Simulation summary

Compound & Case & Method & Remark & Result \\
\hline
amorphous InGaZnO$_4$ (a-InGaZnO$_4$) & Zn atom (neighbours O at 1.91, 1.96 and 2.02 Å; H at 1.76 Å; nearest metal Ga at 2.93 Å; 1.76 Å from the defect) at an O vacancy holding one H (charge +1; as H on metal; the missing O was bonded to 2 In, 1 Ga and 1 Zn; nearest metals In at 2.0 Å, Zn at 2.1 Å, Ga at 2.2 Å, In at 2.8 Å and Zn at 3.2 Å) & r²SCAN & such values missed their lab check; a learned potential made the glass & C_Q(⁶⁷Zn) -21.2 MHz; η$_Q$ 0.77 \\
amorphous In-Ga-Zn oxide (In:Ga:Zn = 1:1:4) & Zn atom (bonded to 4 O and 1 H; to 4 O without the defect; 1.71 Å from the defect) at an O vacancy holding one H (charge -1; as H on metal; the missing O was bonded to 4 Zn; nearest metals Zn at 1.1 Å, Zn at 1.6 Å, Zn at 2.2 Å, Zn at 3.2 Å and Zn at 3.3 Å) & HSE06 on r2SCAN geometries & such values missed their lab check; a learned potential made the glass; metals trap two of the electrons, and in HSE06 such forms are almost never as stable as charge +1; includes a lasting rearrangement of the glass & C_Q(⁶⁷Zn) 17.6 MHz \\
amorphous In-Ga-Zn oxide (In:Ga:Zn = 5:1:6) & Zn atom (bonded to 4 O; to 5 O without the defect; 2.39 Å from the defect) at an O vacancy (charge +2; the missing O was bonded to 2 In and 2 Zn; nearest metals Zn at 2.0 Å, Zn at 2.4 Å, In at 2.4 Å, In at 2.7 Å and Zn at 3.0 Å) & HSE06 on r2SCAN geometries & such values missed their lab check; a learned potential made the glass & C_Q(⁶⁷Zn) 46.9 MHz \\
amorphous ternary oxide containing indium and zinc in a mole ratio of 2 to 1 & Zn atom (bonded to 5 O at 1.98 to 2.17 Å), melt-quench model no. 1, without defects & r2SCAN with semicore states & such values missed their lab check; a learned potential made the glass & C_Q(⁶⁷Zn) 26.9 MHz \\
amorphous oxide with a metal composition of In:Ga:Zn = 1:3:6 & Zn atom (bonded to 4 O; 3.13 Å from the defect) at an O vacancy holding one H (charge +1; as H on metal; the missing O was bonded to 2 Ga and 2 Zn; nearest metals Ga at 1.9 Å, Zn at 2.1 Å, Zn at 2.5 Å, Ga at 3.0 Å and Zn at 3.1 Å) & HSE06 on r2SCAN geometries & such values missed their lab check; a learned potential made the glass & C_Q(⁶⁷Zn) -26.7 MHz \\
amorphous In-Ga-Zn oxide (In:Ga:Zn = 10:1:1) & Zn atom (bonded to 4 O; 3.15 Å from the defect) at an O vacancy (charge +2; the missing O was bonded to 3 In and 1 Zn; nearest metals Zn at 2.3 Å, In at 2.3 Å, In at 2.4 Å, In at 2.7 Å and Zn at 3.1 Å) & HSE06 on r2SCAN geometries & such values missed their lab check; a learned potential made the glass; the sign means little, as η is near 1 & C_Q(⁶⁷Zn) 18.1 MHz \\
amorphous ternary oxide containing gallium and zinc in a mole ratio of 1 to 1 & Zn atom (bonded to 4 O; 3.78 Å from the defect) at interstitial H (charge -1; as H on metal; nearest metals Zn at 1.7 Å, Zn at 1.8 Å, Ga at 2.5 Å, Zn at 3.1 Å and Ga at 3.3 Å) & LAK on r2SCAN geometries & such values missed their lab check; a learned potential made the glass; usually not the lowest form at this charge & C_Q(⁶⁷Zn) 13.6 MHz \\
amorphous In-Ga-Zn oxide (In:Ga:Zn = 2:1:3) & Zn atom (bonded to 4 O; to 3 O without the defect; 2.93 Å from the defect) at an O vacancy (charge +2; the missing O was bonded to 2 In, 1 Ga and 1 Zn; nearest metals In at 2.2 Å, Ga at 2.3 Å, In at 2.3 Å, Zn at 2.9 Å and Zn at 3.4 Å) & HSE06 on r2SCAN geometries & such values missed their lab check; a learned potential made the glass; includes a lasting rearrangement of the glass & C_Q(⁶⁷Zn) -29.7 MHz \\